SevenNet-l3i5 (machine-learned potential) run on MgCdZn₆O₈ (space group No. 6), P on the O site (PO) (site 5 of 8), on 1 of 16 sublattice sites finished: substitution energy = 4.0 eV
HSE06 run on Zr8Bi (space group I4/mmm) finished: density of states within about 0.2 eV of the Fermi level = 0.907 states/eV per atom
HSE06 run on WRh₃ (100) (space group No. 59), thickness t = 10.8 Å finished: calculated band gap = 0.0 eV
r2SCAN run on MgIn6Sn2 (space group P-3m1) (remark: doubtful: it includes the strain energy of another functional's geometry) finished: formation energy = 0.0 eV per atom
HISS+SOC run on RbK₂SnSb₃ (010) (space group No. 8), thickness t = 6.5 Å finished: electron affinity = 3.1 eV
SevenNet-0 (machine-learned potential) run on SrPbSe₂ (space group No. 166) finished: shear modulus (Hill average) = 20.33 GPa, Young's modulus (Hill average) = 52.33 GPa, elastic constant C11 = 66.55 GPa, elastic constant C12 = 24.44 GPa, elastic constant C13 = 31.97 GPa, elastic constant C33 = 58.71 GPa
HSE06 run on InGa₅As₃Sb₃ (space group No. 8), Hg on the Ga site (HgGa) (site 4 of 5), Hg doping level: 20% finished: calculated gap between filled and empty levels = 0.000 eV
LDA run on Mg3Au2In (space group P4/mmm) finished: volume = 18 Å³ per atom
r2SCAN+rVV10 run on chromium(III) oxide chloride (CrOCl) (space group No. 59), two-dimensional (2D) nanosheet, 2 monolayers finished: mean distance to the nearest neighbour = 2.091 Å, height between the outermost atoms = 12.79 Å, mean spacing of the layers = 7.718 Å
HISS run on Pt₅Ag₃ (space group No. 12), Mg on the Ag site (MgAg) (site 1 of 2), on 1 of 9 sublattice sites finished: density of states within about 0.4 eV of the Fermi level = 0.504 states/eV per atom
HSE06 run on AgCd₂GaO₄ (space group No. 121) finished: density of states within about 0.4 eV of the Fermi level = 0.011 states/eV per atom
EAM (force field) run on Co₂Cu₅Al (space group No. 25) finished: shear modulus (Hill average) = 37.32 GPa, Young's modulus (Hill average) = 99.42 GPa, Poisson's ratio (Hill average) = 0.332, longitudinal speed of sound in a polycrystal = 4.348 km/s, transverse speed of sound in a polycrystal = 2.181 km/s, elastic Debye temperature = 316.0 K
PBEsol run on Fe₅AlSi₄ (110) (space group No. 123), thickness t = 7.8 Å finished: surface energy = 2.3 J/m²
PBEsol run on Ta₄Cr (100) (space group No. 87), thickness t = 10.8 Å finished: surface energy = 3.1 J/m²
HSE06 run on MgHf₂Ni₂, (100) thin film, around 7 Å in thickness, indices relative to the ordered structure's axes, outermost Hf exchanged for Ti finished: net magnetic moment = 0.3 μB per atom
HSE06 run on CsMgTlTe2 (space group C2/m), (010) surface, 4.7 Å film finished: calculated band gap = 2.8 eV
PET-OMAD-S (machine-learned potential) run on TiCuAl₆ (space group No. 65), neutral Ti vacancy (VTi), 32-atom supercell, referenced to the pure elements finished: formation energy = 2.4 eV
r2SCAN+SOC run on Ti2C (space group Fd-3m), La substituting for Ti, 1 in 32 finished: density of states within about 0.4 eV of the Fermi level = 0.521 states/eV per atom
rev-vdW-DF2 run on Sc₂CS (112̄0) (space group No. 194), thickness t = 5.1 Å finished: electron affinity = 3.8 eV
r2SCAN+D3(BJ) run on Mg₄SnGeO₈ (space group No. 216) finished: volume = 11 Å³ per atom
N12-SX run on Rb₂HgGeSe₄ (100) (space group No. 82), thickness t = 11.6 Å finished: electron affinity = 3.4 eV
HSE06 run on Na2Li2NpO5 (space group Cm) finished: largest spin moment on one atom = 1.227 μB
rMS-RPBEl run on Al₆P₅Sb (space group No. 156), Se on the P site (SeP) (site 5 of 5), on 1 of 15 sublattice sites finished: substitution energy = 0.9 eV
PBEsol run on Ti₂Ir₂Co₂ZnIn (space group No. 115) finished: lattice constant a = 4.255 Å, lattice constant c = 6.105 Å